Q: What does SevenNet-0 (machine-learned potential) give for 3R-AgGaO₂?
A: The G_Hill is 39.31 GPa, the isotropic Young's modulus in the Voigt–Reuss–Hill (VRH) scheme is 107.0 GPa, the elastic constant C11 is 196.9 GPa, the elastic constant C12 is 80.23 GPa, the elastic constant C13 is 69.75 GPa and the elastic constant C33 is 342.1 GPa.